First-principles data

Q: What does DFT-r2SCAN give for N in place of Si at the interface of PtSi(110) on Si(111) (1.3×10¹⁴ per cm²) (remark: another sort of site lies lower; an idealized interface; this method failed its lab check)?
A: The energy relative to the main interface site (in place of Si, in the first atomic layer of PtSi) is 0.00 eV, the energy relative to the main interface site (in place of Pt, in the second atomic layer of PtSi) is -1.02 eV, the energy relative to the main interface site (in place of Si, in the interior of PtSi) is 3.35 eV and the energy relative to the main interface site (in place of Pt, in the interior of PtSi) is 0.09 eV.

Q: What does DFT-r2SCAN give for C49-TiSi2(021)/Si(110) interface with Ge substituted for Si (2D concentration of 1.19×10¹⁴ atoms per cm²) (remark: the contact is strongly strained; an idealized interface; this method failed its lab check)?
A: The energy relative to the main interface site (in place of Si, in the interior of Si) is 0.15 eV, the energy relative to the main interface site (in place of Si, in the fifth atomic layer of Si) is 0.15 eV, the energy relative to the main interface site (in place of Si, in the third atomic layer of Si) is 0.12 eV, the energy relative to the main interface site (in place of Si, in the second atomic layer of Si) is 0.09 eV, the energy relative to the main interface site (in place of Si, in the first atomic layer of Si) is 0.00 eV and the energy relative to the main interface site (in place of Si, in the interior of C49-TiSi2) is 0.38 eV.

Q: What does DFT-r2SCAN give for ruthenium substitution for nickel at the NiGe(001)/Ge(001) interface (2D concentration of 1.03×10¹⁴ atoms per cm²) (remark: the contact is strongly strained; an idealized interface; this method failed its lab check)?
A: The energy relative to the main interface site (in place of Ge, in the interior of Ge) is 1.93 eV, the energy relative to the main interface site (in place of Ni, in the fourth atomic layer of NiGe) is 0.27 eV, the energy relative to the main interface site (in place of Ni, in the fifth atomic layer of NiGe) is 0.00 eV and the energy relative to the main interface site (in place of Ni, in the interior of NiGe) is 0.27 eV.

Task: estimate the DFT-r2SCAN result for Sc in place of Al or Ga at the interface of AlN on GaN(0001) (2.85×10¹⁴ per cm²).
Answer: energy relative to the main interface site (in place of Ga, in the interior of GaN) 0.09 eV, energy relative to the main interface site (in place of Ga, in the fifth atomic layer of GaN) 0.09 eV, energy relative to the main interface site (in place of Ga, in the third atomic layer of GaN) 0.08 eV, energy relative to the main interface site (in place of Ga, in the first atomic layer of GaN) 0.10 eV, energy relative to the main interface site (in place of Al, in the second atomic layer of AlN) 0.00 eV and energy relative to the main interface site (in place of Al, in the interior of AlN) -0.05 eV

Q: What does DFT-r2SCAN give for arsenic replacing silicon at the interface between Y3Si5(0001) and Si(111) (2D concentration of 1.3×10¹⁴ atoms per cm²) (remark: a lone dopant may differ; an idealized interface; this method failed its lab check)?
A: The energy relative to the main interface site (in place of Si, in the interior of Si) is 0.81 eV, the energy relative to the main interface site (in place of Si, in the sixth atomic layer of Si) is 0.79 eV, the energy relative to the main interface site (in place of Si, in the third atomic layer of Si) is 0.75 eV, the energy relative to the main interface site (in place of Si, in the first atomic layer of Si) is 0.20 eV, the energy relative to the main interface site (as an interstitial, in the interface) is 0.20 eV and the energy relative to the main interface site (in place of Si, in the second atomic layer of Y3Si5) is 0.00 eV.

Q: What does DFT-r2SCAN give for Ga incorporated on Ge or Si sites at the boundary between the Si0.75Ge0.25 layer and the underlying Si(110) (2D concentration of 1.19×10¹⁴ atoms per cm²) (remark: the alloy is an ordered stand-in)?
A: The energy relative to the main interface site (in place of Si, in the second atomic layer of Si0.75Ge0.25) is 0.00 eV, the energy relative to the main interface site (in place of Ge, in the interior of Si0.75Ge0.25) is 0.01 eV and the energy relative to the main interface site (in place of Si, in the interior of Si0.75Ge0.25) is -0.01 eV.

Task: estimate the DFT-r2SCAN result for In_Ga at the ErAs(001)/GaAs(001) interface with As termination (2D concentration of 1.56×10¹⁴ atoms per cm²) (remark: an idealized interface; this method failed its lab check on Si and Ge).
Answer: energy relative to the main interface site (in place of Ga, in the interior of GaAs) 0.21 eV, energy relative to the main interface site (in place of Ga, in the sixth atomic layer of GaAs) 0.20 eV, energy relative to the main interface site (in place of Ga, in the fourth atomic layer of GaAs) 0.00 eV and energy relative to the main interface site (in place of Ga, in the second atomic layer of GaAs) 0.09 eV

Task: estimate the DFT-r2SCAN result for Si→Al substitution at the NiSi2(001)/Si(001) junction interface (2D concentration of 1.69×10¹⁴ atoms per cm²) (remark: an idealized interface; this method failed its lab check).
Answer: energy relative to the main interface site (in place of Si, in the interior of Si) 1.68 eV, energy relative to the main interface site (in place of Si, in the seventh atomic layer of Si) 1.56 eV, energy relative to the main interface site (in place of Si, in the third atomic layer of Si) 1.13 eV, energy relative to the main interface site (in place of Si, in the first atomic layer of Si) 0.73 eV, energy relative to the main interface site (in place of Si, in the second atomic layer of NiSi2) 0.00 eV and energy relative to the main interface site (in place of Si, in the interior of NiSi2) -0.21 eV

Task: estimate the DFT-r2SCAN result for phosphorus replacing silicon at the interface between TaSi2(10-10) and Si(001) (2D concentration of 1.12×10¹⁴ atoms per cm²) (remark: the contact is strongly strained; an idealized interface; this method failed its lab check).
Answer: energy relative to the main interface site (in place of Si, in the second atomic layer of TaSi2) 0.26 eV and energy relative to the main interface site (in place of Si, in the interior of TaSi2) 0.54 eV

Q: What does DFT-r2SCAN give for lanthanum impurity on the Ti site at the C49 TiSi2(010)/Si0.5Ge0.5(001) interface (2D concentration of 1.62×10¹⁴ atoms per cm²) (remark: a lone dopant may differ; an idealized interface; this method failed its lab check)?
A: The energy relative to the main interface site (in place of Ti, in the second atomic layer of C49-TiSi2) is 0.00 eV and the energy relative to the main interface site (in place of Ti, in the interior of C49-TiSi2) is 3.54 eV.

Task: estimate the DFT-HSE06 result for Pt impurity on the Ni site at the interface between NiSi0.5Ge0.5(010) and Si0.5Ge0.5(001) (2D concentration of 1.62×10¹⁴ atoms per cm²) (remark: an idealized interface; the same calculation in r2SCAN failed its lab check).
Answer: energy relative to the main interface site (in place of Ni, in the second atomic layer of NiSi0.5Ge0.5) 0.00 eV and energy relative to the main interface site (in place of Ni, in the interior of NiSi0.5Ge0.5) 0.38 eV

Q: What does DFT-r2SCAN give for Si→Ge substitution at the CoSi2(110)/Si(110) junction interface (2D concentration of 1.59×10¹⁴ atoms per cm²) (remark: the contact is strongly strained; an idealized interface; this method failed its lab check)?
A: The energy relative to the main interface site (in place of Co, in the interior of CoSi2) is 0.92 eV.

Task: estimate the DFT-r2SCAN result for S_Ge or S_Si at the Ge/Si(110) interface (2D concentration of 1.59×10¹⁴ atoms per cm²).
Answer: energy relative to the main interface site (in place of Si, in the interior of Si) 0.19 eV, energy relative to the main interface site (as an interstitial, in the interior of Si) 0.13 eV, energy relative to the main interface site (in place of Si, in the fifth atomic layer of Si) 0.20 eV, energy relative to the main interface site (in place of Si, in the third atomic layer of Si) 0.20 eV, energy relative to the main interface site (in place of Si, in the first atomic layer of Si) 0.14 eV and energy relative to the main interface site (in place of Ge, in the first atomic layer of Ge) 0.00 eV

Task: estimate the DFT-HSE06 result for C54-TiSi2(111) contact on Si(001) with La_Ti at the interface (2D concentration of 1.12×10¹⁴ atoms per cm²) (remark: a lone dopant may differ; an idealized interface; the same calculation in r2SCAN failed its lab check).
Answer: energy relative to the main interface site (in place of Ti, in the second atomic layer of C54-TiSi2) -0.01 eV and energy relative to the main interface site (in place of Ti, in the interior of C54-TiSi2) 4.63 eV

Task: estimate the DFT-r2SCAN result for Si→B substitution at the NiSi(001)/Si(001) junction interface (2D concentration of 1.12×10¹⁴ atoms per cm²) (remark: another sort of site lies lower; the contact is strongly strained; an idealized interface; this method failed its lab check).
Answer: energy relative to the main interface site (in place of Si, in the interior of NiSi) 1.38 eV

Q: What does DFT-r2SCAN give for Si→In substitution at the TiN(001)/Si(001) junction interface (2D concentration of 1.35×10¹⁴ atoms per cm²) (remark: an idealized interface; this method failed its lab check)?
A: The energy relative to the main interface site (in place of Si, in the interior of Si) is 1.70 eV, the energy relative to the main interface site (in place of Si, in the seventh atomic layer of Si) is 1.64 eV, the energy relative to the main interface site (in place of Si, in the third atomic layer of Si) is 0.95 eV, the energy relative to the main interface site (in place of Si, in the second atomic layer of Si) is 0.74 eV and the energy relative to the main interface site (in place of Si, in the first atomic layer of Si) is 0.00 eV.

Q: What does DFT-HSE06 give for indium replacing silicon at the interface between Ti5Si3(10-11) and Si(001) (2D concentration of 1.69×10¹⁴ atoms per cm²) (remark: another sort of site lies lower; the contact is strongly strained; an idealized interface; the same calculation in r2SCAN failed its lab check)?
A: The energy relative to the main interface site (in place of Si, in the interior of Si) is 1.54 eV, the energy relative to the main interface site (in place of Si, in the third atomic layer of Si) is 0.00 eV and the energy relative to the main interface site (in place of Si, in the interior of Ti5Si3) is 2.56 eV.

Task: estimate the DFT-HSE06 result for Al in place of Ge at the interface of GeO2 on Ge(001) (1.55×10¹⁴ per cm²) (remark: a nearly equal site gives another shift; energies inside the insulator are largely the cost of charging the slab; a lone dopant may differ; an idealized interface; this method failed its lab check).
Answer: energy relative to the main interface site (in place of Ge, in the interior of Ge) 2.57 eV and energy relative to the main interface site (in place of Ge, in the interface) 0.00 eV

Task: estimate the DFT-r2SCAN result for Cl_i at the C49-TiSi2(010)/Si0.5Ge0.5(001) interface (2D concentration of 1.62×10¹⁴ atoms per cm²) (remark: a lone dopant may differ; an idealized interface; this method failed its lab check).
Answer: energy relative to the main interface site (as an interstitial, in the interior of Si0.5Ge0.5) 3.17 eV, energy relative to the main interface site (as an interstitial, in the interface) 0.00 eV and energy relative to the main interface site (as an interstitial, in the interior of C49-TiSi2) 6.70 eV

Task: estimate the DFT-HSE06 result for C in place of Si at the interface of TiSi(010) on Si(110) (1.59×10¹⁴ per cm²) (remark: another sort of site lies lower; the contact is strongly strained; an idealized interface; the same calculation in r2SCAN failed its lab check).
Answer: energy relative to the main interface site (in place of Si, in the interior of Si) 0.83 eV, energy relative to the main interface site (in place of Si, in the third atomic layer of Si) 0.58 eV, energy relative to the main interface site (in place of Si, in the second atomic layer of TiSi) 0.00 eV and energy relative to the main interface site (in place of Si, in the interior of TiSi) 1.24 eV

Q: What does DFT-r2SCAN give for boron replacing silicon at the interface between Er3Si5(11-21) and Si(001) (2D concentration of 1.69×10¹⁴ atoms per cm²) (remark: another sort of site lies lower; a lone dopant may differ; an idealized interface; this method failed its lab check)?
A: The energy relative to the main interface site (as an interstitial, in the interface) is 0.08 eV, the energy relative to the main interface site (in place of Si, in the third atomic layer of Er3Si5) is 0.00 eV, the energy relative to the main interface site (as an interstitial, in the interior of Er3Si5) is -0.30 eV and the energy relative to the main interface site (in place of Si, in the interior of Er3Si5) is 0.01 eV.

Task: estimate the DFT-r2SCAN result for substitutional Y on the Co site at the CoSi2(001)/Si(001) interface with a half-filled Co layer (2D concentration of 1.69×10¹⁴ atoms per cm²) (remark: another sort of site lies lower; the contact is strongly strained; a lone dopant may differ; an idealized interface; this method failed its lab check).
Answer: energy relative to the main interface site (as an interstitial, in the interior of Si) 4.05 eV, energy relative to the main interface site (in place of Co, in the interface) 0.00 eV, energy relative to the main interface site (as an interstitial, in the interface) -0.67 eV, energy relative to the main interface site (in place of Co, in the interior of CoSi2) 3.74 eV and energy relative to the main interface site (in place of Si, in the interior of CoSi2) 3.17 eV

Task: estimate the DFT-r2SCAN result for antimony replacing germanium or silicon at the interface of Si0.5Ge0.5 grown on (001)-oriented germanium (2D concentration of 1.55×10¹⁴ atoms per cm²) (remark: the alloy is an ordered stand-in).
Answer: energy relative to the main interface site (in place of Ge, in the interior of Ge) 0.13 eV, energy relative to the main interface site (in place of Ge, in the sixth atomic layer of Ge) 0.13 eV, energy relative to the main interface site (in place of Ge, in the third atomic layer of Ge) 0.10 eV, energy relative to the main interface site (in place of Ge, in the first atomic layer of Ge) 0.08 eV, energy relative to the main interface site (in place of Si, in the first atomic layer of Si0.5Ge0.5) 0.07 eV and energy relative to the main interface site (in place of Ge, in the first atomic layer of Si0.5Ge0.5) 0.02 eV

Q: What does DFT-HSE06 give for antimony replacing germanium at the interface between NiGe(101) and Ge(111) (2D concentration of 1.79×10¹⁴ atoms per cm²) (remark: an idealized interface; the same calculation in r2SCAN failed its lab check)?
A: The energy relative to the main interface site (in place of Ge, in the interior of Ge) is 1.31 eV, the energy relative to the main interface site (in place of Ge, in the third atomic layer of Ge) is 0.91 eV, the energy relative to the main interface site (in place of Ge, in the first atomic layer of NiGe) is 0.00 eV and the energy relative to the main interface site (in place of Ge, in the interior of NiGe) is 0.54 eV.